formula & space group & functional & speed of sound (shear waves, polycrystal) [km/s] & elastic Debye temperature θ$_D$ [K] \\
\hline
Fr2Tl2I3Br & Pm & DFT-PBEsol & 0.970 & 89.67 \\
BeSnPAs & #24 & DFT-PBEsol & 3.154 & 378.9 \\